DFT results

PET-MAD-S 1.6 (machine-learned potential) predicts that Pb4SSe2Te [P2/m] has a softest optical mode frequency at q = 0 (negative if unstable) of -51.46 1/cm. HSE12s gives BaMg₂Ag₂ intermetallic [I4/mmm, no. 139] a softest optical mode frequency at q = 0 (negative if unstable) of 75.85 1/cm. PET-OMat-S (machine-learned potential) predicts that MgYScPt₂ intermetallic [I4̄m2, no. 119] has a softest optical mode frequency at q = 0 (negative if unstable) of 65.22 1/cm. DFT (PBEsol) predicts that Mg3Zn2Te5 [I-4m2] (remark: doubtful: two programs disagree under PBEsol) has a softest optical mode frequency at q = 0 (negative if unstable) of 12.38 1/cm and a n_e − n_o of -0.060.